DFT results

amorphous InGaZnO4 (cooled at 270 K/ps), O atom (neighbours Ga at 1.85 Å (which has 4 O), Ga at 1.95 Å (5 O), Zn at 2.10 Å (4 O), In at 2.24 Å (5 O); 2.92 Å from the defect) at an O vacancy (charge +2; the missing O was bonded to 2 In and 1 Ga; nearest metals In at 2.6 Å, In at 2.6 Å, Zn at 2.8 Å, In at 2.9 Å and Ga at 3.1 Å) | HSE06 on r2SCAN geometries (remark: such values missed their lab check; a learned potential made the glass) | ¹⁷O quadrupole coupling C_Q (eQV_zz/h): 2.92 MHz | quadrupole asymmetry parameter η: 0.34